Computed values

O-deficient site (V_O) with 2 H added, close to the a-Al2O3/a-InGaZnO4 interface, 1.4 Å into the amorphous Al2O3 from interface 2; DFT-HSE06 (remark: one site in one model; a nearby site is lower; a lower state of another sort isn't counted; a lower structure may be missing; the passivant doesn't stay bonded at the defect; includes a wider rearrangement of the stack; an unsure charge correction; not checked against measurements); H binding energy, positive when bound, referenced to 2 separate H_i 5.2 Å into a-Al2O3, EF at the VBM of a-InGaZnO4: -0.21 eV; energy gained by binding 2 separate interstitial H atoms from 5.2 Å into a-Al2O3 (positive if bound), EF at the middle of the a-InGaZnO4 band gap: -0.21 eV